Simulation summary

We ran PET-OMAD-S (machine-learned potential) on HfZr3Al2 (P-3m1) and found that its transverse speed of sound in a polycrystal is 2.713 km/s and its elastic Debye temperature is 332.7 K.
When the (11-20) surface of MgPb2S3 (P-3m1) (12.0 Å film) is calculated with hybrid DFT (HSE06) (remark: doubtful: the cells may differ in a second way, such as a distortion that only some of them made, so their differences needn't come from the stated change), the calculated smallest direct gap is 2.341 eV.
We ran DFT (r2SCAN) on a La2STe2(010) slab (Cmc21) (8.8 Å thick film) and found that its surface energy is 0.74 J/m².
We ran hybrid DFT (HSE06) on a neutral Co-on-Ni antisite (site 1 of 3) in Co3Ni5 (P2/m) (32-atom cell, Ni-rich) (remark: doubtful: it includes the strain energy of another functional's geometry) and found that its formation energy is -0.65 eV.
When VNi14Ga (P4/mmm) is calculated with r2SCAN+rVV10 (remark: doubtful), the density of states within about 0.4 eV of the Fermi level is 0.996 states/eV per atom, the spin polarisation near the Fermi level is -64.17 % and the largest spin moment on one atom is 0.951 μB.
We ran DFT (r2SCAN) on Si substituting for Zn in ZnV2O4 (I41/amd) (1 in 4) (remark: not the ground state; doubtful) and found that its density of states within about 0.4 eV of the Fermi level is 0.336 states/eV per atom, its spin polarisation near the Fermi level is 45.82 %, its net spin moment of the cell is 12.04 μB and its largest spin moment on one atom is 2.000 μB.
We ran hybrid DFT (HSE06) on a (100) surface slab of NiAu2In (thickness ≈ 8 Å, indexed as {110} in the underlying tetragonal cell) and found that its calculated band gap is 0.00 eV.
We ran PET-OMat-S (machine-learned potential) on a neutral Ti monovacancy (site 3 of 4) in Hf2Ti6C5 (Cm) (26-atom supercell, referenced to the pure elements) and found that its formation energy is 5.53 eV.
We ran r2SCAN+SOC on a Sc2RuAl3(10-10) slab (P63/mmc) (9.1 Å thick film) and found that its density of states within about 0.2 eV of the Fermi level is 0.725 states/eV per atom.
We ran r2SCAN+D4 on a FrTlCl3(110) slab (Fm-3m) (11.7 Å thick film) and found that its ionization energy is 6.15 eV.
When a (10-10) film of Ti3In3Al2 (about 13 Å thick (on the ordered crystal's own axes), with Rh for the outermost Al) is calculated with hybrid DFT (HSE06), the calculated band gap is 0.00 eV.
We ran BEEF-vdW on a MnSb2(001) slab (Pa-3) (12.9 Å thick film) and found that its work function is 4.36 eV.